r2SCAN gives orthorhombic ZrNiRhPt [Pmmm] (remark: metallic, and in good metals electrons carry most of the heat) a B/G of 2.01, a longitudinal acoustic velocity of 5.37 km s⁻¹, a transverse wave speed c$_{T}$ of 2.94 km s⁻¹, an average speed of sound of 3.27 km s⁻¹, a Debye temperature (Θ$_{D}$) of 397 K and a minimum lattice thermal conductivity κ$_{min}$ of 1.0 W/m·K. GW (G₀W₀@r²SCAN) predicts that orthorhombic CsNbB$_{2}$O$_{6}$ [Pmn2$_{1}$] has a theoretical minimum direct band gap of 6.12 eV, a Z$_{VBM}$ of 0.76, a renormalisation factor Z at the conduction-band minimum of 0.80, a theoretical energy gap including spin-orbit interaction of 5.80 eV and a theoretical direct gap E$_{g}$,dir with spin-orbit coupling included of 6.11 eV.